Simulation summary

a free-standing (100) film of 6 cation layers cut from β (C2/m) Ga2O3, indexed on a 12.2 × 3.0 × 5.8 Å cell, 2×1 cell, with 2 HCl taken up on each face per 35 Å² cell by one-shot HSE06 on r²SCAN+rVV10 orbitals and geometries (remark: not checked against measurements; sensitive to the arrangement of H; the k-mesh can miss a band edge) => electron affinity from the bulk CBM, averaged over both surfaces 4.63 eV
W→Al substitution (W in place of Al) at the Σ3 (112)[1-10] symmetric tilt GB in CsCl-structure NiAl, on the most open Al site of the GB, 1 solute/0.80 nm² by r²SCAN (remark: not checked against measurements) => energy of the segregated solute minus that of the solute on a substitutional site in bulk NiAl -0.08 eV
isolated neutral Be–Kr atom pair, lowest electronic state found, unrestricted calculation by scalar-relativistic MP2 (remark: unlike r2SCAN's) => twice the total spin projection (2S_z) at 0.1 Å 0.00, twice the total spin projection (2S_z) at 0.4 Å 0.00, twice the total spin projection (2S_z) at 0.45 Å 0.00, twice the total spin projection (2S_z) at 0.5 Å 0.00, twice the total spin projection (2S_z) at 0.6 Å 0.00
amorphous TiO2 with 4.1 OH per nm², MoCl5 adsorbed on a full inhibitor layer of bis(dimethylamino)dimethylsilane (bound by SiMe2(NMe2)2 + H* → SiC4H12N* + C2H7N; 2.0 per nm²), 1.46 nm² cell by r²SCAN+rVV10 (remark: one patch of a glass that a learned potential made; the adsorbed precursor is ionized, so this holds only at about one per cell) => shortest distance from the molecule's Cl to the surface's Ti 3.34 angstrom, height of the precursor's Mo relative to the undisturbed layer's topmost non-H atom 0.0 angstrom, sum of the Bader net atomic charges over the adsorbed molecule -0.46 e